Calculated properties

According to PBEsol, randomly distributed substitutional Hf on Al sites in tetragonal Al₃Hf (I4/mmm) (6.2 point defects per 100 sites of the D0₂₂ lattice, corresponding to 8% of the aluminum sites) has a typical distance from Hf to the nearest Hf of 2.96 Å, a typical distance from Hf to the nearest Al of 2.79 Å and a typical distance from Al to the nearest Al of 2.79 Å.